DFT results

Task: estimate the r2SCAN meta-GGA result for wurtzite GaN co-doped with Be (12.5% of cation sites) and Si (12.5% of cation sites) (cell and ions relaxed to zero stress, one Ga36Be6Si6N48 SQS cell, single ferroelectric domain) (remark: not checked against measurements).
Answer: C11 376 GPa, C12 128 GPa, C13 94 GPa, C33 392 GPa and C44 105 GPa